HSE06 gives the (F_O–Si_La) defect complex in hexagonal La2O3 (charge +1, spin 1/2, on the O site with 6 La at a mean 2.73 Å, about C1 symmetry, nucleus: F with 5 La at 2.55 to 2.89 Å, part of the defect, 2.73 Å from the atom with the most spin) (remark: this charge is never the stable one; the cell is far too small for this state; in a test radical the isotropic part was over 25% off the all-electron value) an isotropic part of the fluorine-19 hyperfine coupling of 2.35 MHz and an anisotropic hf coupling A_aniso of ¹⁹F (A∥ = A_iso + 2A_aniso) of -0.43 MHz.